Calculated properties

compound	symmetry	case	theory	remark	result
Al7BN8	Cm, no. 8	substitutional Na on the Al site (NaAl), ordered-alloy cell, site 4b, N coordination number 4, mean interatomic distance to these N atoms 1.90 Å	r²SCAN	this charge state isn't settled	r_min(Na–N), charge state q = +2 2.14 Å; off-centre displacement of the Na atom at charge +2 0.96 Å; r_min(Na–N), charge state q = +1 2.11 Å; off-centre displacement of the Na atom at charge +1 0.81 Å; r_min(Na–N), charge state q = -1 2.15 Å; off-centre displacement of the Na atom at charge -1 0.10 Å
Al7InN8	Cm, no. 8	substitutional Na on the In site (NaIn), atomically ordered alloy	DD-RSH-CAM	-	r_min(Na–N), charge state q = +1 2.18 Å; off-centre displacement of the Na atom at charge +1 0.09 Å; r_min(Na–N), charge state q = 0 2.14 Å; off-centre displacement of the Na atom at charge 0 0.07 Å